Calculated properties

[r2SCAN+rVV10] strontium trisulfide (space group Aea2): mean phonon frequency (Sr) = 107 cm-1, mean phonon frequency (S) = 224 cm-1
[r2SCAN meta-GGA] RbY3F10 (space group Fm-3m): vibrational free energy (50 K) = 46 meV/atom, vibrational free energy (100 K) = 44 meV/atom, vibrational free energy (200 K) = 32 meV/atom, vibrational free energy (298 K) = 10 meV/atom, vibrational free energy (600 K) = -96 meV/atom, vibrational free energy (1000 K) = -296 meV/atom
[r2SCAN + SOC] BeSiAsP (space group Cc), electrons: highest power factor over relaxation time (300 K) = 12 ×10¹⁰ W/(m K² s), highest power factor over relaxation time (600 K) = 31 ×10¹⁰ W/(m K² s), highest power factor over relaxation time (900 K) = 58 ×10¹⁰ W/(m K² s)
[r2SCAN meta-GGA] K2Sm2IrO7 (space group R-3c), temperature: 600 K: frequency below which heat is carried (50%) = 46 cm-1, frequency below which heat is carried (90%) = 128 cm-1